Simulation summary

* ZnInGaO4 in R3m, Na substitutional on Zn (NaZn): DD-RSH-CAM displacement of the Na atom from the lattice site (charge +1) 0.06 Å